[r²SCAN] rhombohedral AsLa2Sb (R-3m, no. 166): length of lattice vector a = 4.498 Å, c-axis lattice parameter = 22.19 Å
[r²SCAN] YPd4Zn8 (C2/m), Cd substituting for Zn (12-fold site), 1 in 16: length of lattice vector a = 10.31 Å, lattice parameter b = 8.696 Å, c-axis lattice parameter = 5.430 Å, average nearest-neighbor distance at the 12-coordinate dopant site = 2.893 Å, ΔV/V (per-atom volumes) = 1.794 %
[HSE06] CdZn4SSe4 (I-4m2): length of lattice vector a = 4.044 Å, c-axis lattice parameter = 28.80 Å, density = 5.090 g/cc, mean NN distance = 2.460 Å, separation of the closest pair of atoms = 2.390 Å
[r²SCAN+D3(BJ)] HfZrPtS6 (P3m1): length of lattice vector a = 3.609 Å, c-axis lattice parameter = 16.90 Å
[r²SCAN] Ca2RuIr3Si4 (P-4m2), La substituting for Ca, 1 in 8: length of lattice vector a = 4.160 Å, c-axis lattice parameter = 9.751 Å, average nearest-neighbor distance at the 18-coordinate dopant site = 3.259 Å, ΔV/V (per-atom volumes) = 0.657 %
[HSE06] rhombohedral F6MnSr (R-3m, no. 166): length of lattice vector a = 7.176 Å, c-axis lattice parameter = 6.816 Å, density = 4.204 g/cc, mean NN distance = 1.913 Å, separation of the closest pair of atoms = 1.798 Å [experimental value: a = 7.02, c = 6.78 Å (BaGeF6 type, powder, X-ray diffraction), density 4.43 g/cm³ (BaGeF6 type, powder, X-ray density)]
[r²SCAN] monoclinic AsGaInN (Cm, no. 8), C_{N} (next to 1 Ga and 3 In), 1 in 8: length of lattice vector a = 13.88 Å, lattice parameter b = 3.679 Å, c-axis lattice parameter = 6.625 Å, average nearest-neighbor distance at the 4-coordinate dopant site = 2.142 Å, ΔV/V (per-atom volumes) = 0.171 %
[r²SCAN] InNTi2 MAX phase, Sn_{Ti}, 1 in 16: length of lattice vector a = 3.077 Å, c-axis lattice parameter = 14.36 Å, average nearest-neighbor distance at the 3-coordinate dopant site = 2.592 Å, ΔV/V (per-atom volumes) = 2.911 %